When Ta replacing Y (13-fold site) in AuIr3Y4 [#123] (x_Ta = 25%) is calculated with DFT (r2SCAN), the density of states within about 0.4 eV of the Fermi energy is 0.574 states/eV per atom.
We ran optPBE-vdW on Si substituting for As in AsP3 [R3m] (1 in 16) and found that its density of states within about 0.4 eV of the Fermi energy is 0.155 states/eV per atom.
We ran rev-vdW-DF2 on a neutral Hf vacancy (next to 5 Ge, 5 Hf and 5 Ti) in Hf5Ti5Ge6 [Amm2] (32-atom cell) and found that its density of states within about 0.4 eV of the Fermi energy is 0.621 states/eV per atom.
When Rh6SbSn [#225] is calculated with optB88-vdW, the density of states within about 0.4 eV of the Fermi energy is 0.983 states/eV per atom.